First-principles data

Within r²SCAN, VFe2Ni6 in #12 is found to have a plasma energy of 3.62 eV, an rms electron group velocity at EF of 2.73 ×10⁵ m/s, a product of electrical resistivity ρ and carrier mean free path λ of 12.0 ×10⁻¹⁶ Ω m², a smallest principal plasma frequency of 2.98 eV, a maximum plasma frequency of 3.95 eV and a resistivity–mean free path product along the best axis of 9.63 ×10⁻¹⁶ Ω m². Zr2VPtN in P4/mmm was studied in r²SCAN, where its plasma energy equals 2.92 eV, its rms electron group velocity at EF equals 5.94 ×10⁵ m/s, its product of electrical resistivity ρ and carrier mean free path λ equals 37.2 ×10⁻¹⁶ Ω m², its smallest principal plasma frequency equals 1.16 eV, its maximum plasma frequency equals 3.48 eV and its resistivity–mean free path product along the best axis equals 26.8 ×10⁻¹⁶ Ω m².